Computed values

Task: estimate the rVV10 result for Ge2 Y3 (R-3m).
Answer: ΔH_f -0.47 eV atom⁻¹

Q: What does r2SCAN+SOC give for Mo3 N4 Ta1 (P-3m1)?
A: The ΔH_f is -0.63 eV atom⁻¹.

Task: estimate the SevenNet-l3i5 (machine-learned potential) result for VPt (Cmmm).
Answer: ΔH_f -0.56 eV atom⁻¹

Q: What does TM give for Bi1 Li3 S4 (I-42m) (remark: doubtful: it includes the strain energy of another functional's geometry)?
A: The ΔH_f is -0.81 eV atom⁻¹.

Task: estimate the SCAN result for V4FeW3 (Im-3m) (remark: doubtful: it includes the strain energy of another functional's geometry).
Answer: ΔH_f -0.07 eV atom⁻¹

Task: estimate the vdW-DF2 result for Au1 Cl2 Rb3 (Immm).
Answer: ΔH_f -1.80 eV atom⁻¹

Task: estimate the SevenNet-0 (machine-learned potential) result for Au1 Cl1 Cs2 (R-3m).
Answer: ΔH_f -1.18 eV atom⁻¹

Task: estimate the DFT-r2SCAN result for marcasite-type osmium diphosphide.
Answer: ΔH_f -0.61 eV atom⁻¹
Experimentally, it has a formation enthalpy of -31.5 kcal/mol (298 K).

Q: What does PET-OMat-S (machine-learned potential) give for Hf1 Mo2 N4 Nb1 (Pmm2)?
A: The ΔH_f is -0.85 eV atom⁻¹.

Q: What does RPA@PBEsol give for Co1 Mo1 Pt2 (P4/mmm) (remark: doubtful: it includes the strain energy of another functional's geometry)?
A: The ΔH_f is -0.23 eV atom⁻¹.

Task: estimate the OFR2 result for La1 Se1 Sn1 Y1 (R3m).
Answer: ΔH_f -1.43 eV atom⁻¹

Q: What does DFT-PBEsol give for Cu2CdGeS2Te2 (Fmm2)?
A: The ΔH_f is -0.24 eV atom⁻¹.

Task: estimate the DFT-r2SCAN result for Pb1 Se1 Sn1 Te1 (R-3m).
Answer: ΔH_f -0.46 eV atom⁻¹

Q: What does DFT (LDA) give for Pb3 Se5 Te1 Zn3 (P3m1)?
A: The ΔH_f is -0.37 eV atom⁻¹.

Q: What does OFR2 give for Al2 Ga1 In1 Sb4 (P-42m)?
A: The ΔH_f is -0.19 eV atom⁻¹.

Q: What does PET-MAD-S 1.6 (machine-learned potential) give for Br3 Cl1 Cs4 (Pm-3m)?
A: The ΔH_f is -2.15 eV atom⁻¹.

Q: What does DFT-r2SCAN give for Al2 As4 B1 Ga1 (Amm2)?
A: The ΔH_f is -0.30 eV atom⁻¹.

Task: estimate the SevenNet-l3i5 (machine-learned potential) result for GaAl4P5 (I-4).
Answer: ΔH_f -0.60 eV atom⁻¹

Task: estimate the MS-B86bl result for Mo2TiSe6 (C2/m) (remark: doubtful: it includes the strain energy of another functional's geometry).
Answer: ΔH_f -0.65 eV atom⁻¹

Task: estimate the DFT-r2SCAN result for Si2 Ta1 Zr1 (Pmc21).
Answer: ΔH_f -0.69 eV atom⁻¹

Q: What does DFT-PBEsol give for Al3 Cu1 Si2 Zr3 (P-62m)?
A: The ΔH_f is -0.68 eV atom⁻¹.

Q: What does N12 give for Al1 Cu1 Ti2 (P4/mmm)?
A: The ΔH_f is -0.21 eV atom⁻¹.

Q: What does DFT-r2SCAN give for Ga2AlP2As (P-3m1)?
A: The ΔH_f is -0.14 eV atom⁻¹.

Q: What does PET-OMat-S (machine-learned potential) give for FeRh4Ge3 (P4/mmm)?
A: The ΔH_f is -0.27 eV atom⁻¹.

Q: What does DFT-HSE06 give for Ga3 N5 Sc2 (Imm2)?
A: The ΔH_f is -0.98 eV atom⁻¹.

Task: estimate the PET-OMAD-S (machine-learned potential) result for SrAs2Se2S2 (P1).
Answer: ΔH_f -0.65 eV atom⁻¹

Q: What does MS0 give for Ag1 Lu1 Mg2 (F-43m)?
A: The ΔH_f is -0.18 eV atom⁻¹.

Q: What does PET-OMat-S (machine-learned potential) give for Ir3 Pb1 Sn2 (R32)?
A: The ΔH_f is -0.06 eV atom⁻¹.

Task: estimate the DFT (LDA) result for MgCd2Zn2O5 (R3m) (remark: doubtful: it includes the strain energy of another functional's geometry).
Answer: ΔH_f -1.59 eV atom⁻¹

Task: estimate the SevenNet-0+D3(BJ) (machine-learned potential) result for Cd1 Li2 Se2 Si1 Te2 (Fmm2).
Answer: ΔH_f -0.65 eV atom⁻¹

Task: estimate the r2SCAN+rVV10 result for Ca1 Ni1 Si2 (P63/mmc).
Answer: ΔH_f -0.61 eV atom⁻¹

Task: estimate the DFT-r2SCAN result for Ti3InZn2 (P4/mmm).
Answer: ΔH_f -0.22 eV atom⁻¹